DFT results

Compound, Space group, Method, Formation energy [eV/atom], experimental value
Na3PS4, I-43m, r²SCAN+rVV10, -1.05, -
Cl4 Fe2 O1, "Cmc2₁, #36", r²SCAN+U+rVV10, -1.13, -
Ba1 Gd2 Te4, "Pnma, #62", r²SCAN+rVV10, -1.82, -
F6 Sr2 Zn1, "R3̄, #148", r²SCAN, -3.58, -
Br4 K2 V1, "Cmmm, #65", r²SCAN+U, -1.62, -
Li3 P1 Se4, "P4̄3m, #215", HSEsol, -0.88, -
Hf3 Mo2 Si3, "P6₃/mcm, #193", r²SCAN, -0.72, -
Ba1 Rb2 Sn1 Te4, "I4̄2m, #121", r²SCAN+rVV10, -1.15, -
YScPt2, P21/m, r²SCAN, -1.33, -
Mo1 O3, "P2₁/c, #14", r²SCAN+rVV10, -2.09, "Mo1 O3 (orthorhombic Mo1 O3 type, Pnma): formation enthalpy = -180.3 kcal/mol, or -1.955 eV/atom (298 K)"
As2 Be1 Fe1 Rb1, "P4₂/mmc, #131", r²SCAN+rVV10, -0.42, -
Ca1 F6 U1, "Pmma, #51", r²SCAN, -4.10, -
Au1 H1 O2, "Pmn2₁, #31", HSE, -0.34, -
Hg1 K1 P1, "P6₃/mmc, #194", HSEsol, -0.35, -
Mo1 Ta1 Ti1, "I4mm, #107", r²SCAN, -0.07, -
Pr2NiCoO6, R-3, r²SCAN, -2.46, -
ZrMn4P2, P42/mnm, r²SCAN, -0.69, -
Be2 I1 N1, "P4̄2₁m, #113", r²SCAN+rVV10, -0.83, -
Cs1 F6 Fe1 Mn1, "Imma, #74", r²SCAN, -2.88, -
AcSI, R-3m, r²SCAN, -2.27, -
Ta3SiB5, Cmcm, GGA-PBE, -0.61, -
Br4 Cl2 Ge1 Tl2, "Imm2, #44", r²SCAN+rVV10, -0.90, -
Bi1 Cr2 Cu1 O6, "Imm2, #44", r²SCAN, -1.70, -
Br1 Cl1 O3 Si2, "P1, #1", rev-vdW-DF2, -2.20, -